DFT results

La2IrIn (Cmcm) / DFT (r2SCAN) / nearest neighbours (Ir–In): 2.84 Å / nearest neighbours (La–Ir): 2.84 Å
CoZrBr6 (C2/c) / r2SCAN+U+rVV10 / magnetic moment: 0.00 μB/atom
Y3ZrP4 (Cmmm, orthorhombic) / DFT (r2SCAN) / plasma frequency: 4.05 eV / rms Fermi velocity: 8.05 ×10⁵ m/s / resistivity times mean free path: 24.3 ×10⁻¹⁶ Ω m² / lowest plasma frequency: 3.98 eV / highest plasma frequency: 4.13 eV / resistivity times mean free path along best axis: 23.6 ×10⁻¹⁶ Ω m²
Li4CdAl3 (P-4m2, tetragonal) / DFT (r2SCAN) / electrons per atom (filled shells, Cd 4d): 9.9 / band centre from the Fermi level (filled shells, Cd 4d): -9.30 eV / electrons per atom (filled shells, Al 3p): 2.9 / band centre from the Fermi level (filled shells, Al 3p): -2.54 eV
MnRhPd2 (P4/mmm) / DFT (r2SCAN) / magnetic moment: 0.00 μB/atom
V2FeNiIr2Al2 (P-4m2, tetragonal) / DFT (r2SCAN) / states at the Fermi level per eV per atom of its element (V 3d): 1.12 / states at the Fermi level per eV per atom of its element (Fe 3d): 0.80 / states at the Fermi level per eV per atom of its element (Ni 3d): 1.06 / states at the Fermi level per eV per atom of its element (Ir 5d): 0.36 / states at the Fermi level per eV per atom of its element (Al 3p): 0.17
Cs2Rb3PuO6 (C2/m) / r2SCAN+U / field gradient Vzz (Cs): 19.6 ×10²¹ V/m² / field gradient's asymmetry (Cs): 0.10 / quadrupole coupling size (Cs): 1.62 MHz / highest NQR line (Cs): 0.347 MHz
Au2AgSb (Pmmm, orthorhombic) / DFT (r2SCAN) / shear modulus: 24.1 GPa / Young's modulus: 66.7 GPa / Poisson ratio: 0.39 / density: 12.6 g/cm³ / hydrostatic bulk modulus: 95.5 GPa / universal anisotropy index: 3.2
KNbO2F2 (P21/m, monoclinic) / DFT (r2SCAN) / energy above hull: 0.0 meV/atom / cohesive energy: 5.59 eV/atom / density: 3.57 g/cm³
Sr5(PO4)3(OH) (P63) / DFT (r2SCAN) / calculated least direct gap: 5.63 eV
C10H20MnO12 (P-1) / r2SCAN+U+rVV10 / hole mass (at 8° from a): 2.7 m_e / hole mass (at 19° from the normal to the ac plane): 6.7 m_e
Eu2Cd2As3 (C2/m, monoclinic) / r2SCAN+rVV10 / reflectance (450 nm): 40 % / reflectance (550 nm): 37 % / reflectance (633 nm): 36 % / reflectance (650 nm): 36 %